Simulation summary

formula & space group & case & method & remark & log₁₀[Φ/(atoms m⁻¹ s⁻¹)] at 100 °C & log₁₀[Φ/(atoms m⁻¹ s⁻¹)] at 400 °C & log₁₀[Φ/(atoms m⁻¹ s⁻¹)] at 800 °C \\
\hline
ZrSi$_{2}$ & Cmcm, No. 63 & interstitial O (O$_{\mathrm{i}}$) diffusion, H$_{2}$O/H$_{2}$ atmosphere with 1 bar of each gas, along the fastest direction [100], extrapolated from the dilute regime assuming no compound forms & PBEsol + harmonic transition-state theory on rescaled r²SCAN geometries and vibrations & not checked against measurements; an unconverged hop may be higher & -5.9 & 5.8 & 11.4 \\